Simulation summary

With r2SCAN, we obtain for Cr2InNa3S6 (C2/m) a valence-band effective DOS at 300 K of 4.5e+19 per cm³, a ΔE to next VB (same spin) of 0.00 eV and an energy distance to the opposite-spin VBM of 0.20 eV.

Calculations on Ga5P3Te2S (Pmm2) with r2SCAN yield a volume per atom of 23.6 Å3/atom.

With r2SCAN, we obtain for CrEu2H6 (Fm-3m) a volume magnetization μ_0M of 1.38 T and a spin polarization of the density of states at the Fermi level of 100 %.

Calculations on Cu2RhY8 (C2/m) with r2SCAN yield an Y 4d orbital occupancy per atom of 2.1, an occupied Y 4d band center relative to the Fermi level of -1.39 eV, a Rh 4d orbital occupancy per atom of 8.4, an occupied Rh 4d band center relative to the Fermi level of -2.62 eV, a Cu 3d orbital occupancy per atom of 9.6 and an occupied Cu 3d band center relative to the Fermi level of -3.23 eV.